DFT results

Crystal, System, Theory, Lower bound on the imaginary frequency of the transition state [cm⁻¹]
Ge(001)-2x1:H, "reaction Si3H8(g) + H* → Si2H5* + SiH4(g) (exchange with a surface group; the molecule's Si atom gives one of its own H atoms to the leaving group, and takes the surface's) at a surface Ge atom, 2.56 nm² surface cell", r2SCAN+rVV10, 124